Computed values

| Compound | Method | Length of the new tungsten–iodine bond in the first reaction product [Å] | Mayer bond order of the first product's new tungsten–iodine bond | Hirshfeld charge of W in the first product [e] | new H–F bond length in the second product [Å] | H–F Mayer bond order in the second product (new bond) |
|---|---|---|---|---|---|---|
| gas-phase proton-transfer reaction WF₃I₃ + HI → WF₂I₄ + HF | ωB97X-D3(BJ) | 2.61 | 1.09 | 0.47 | 0.93 | 0.97 |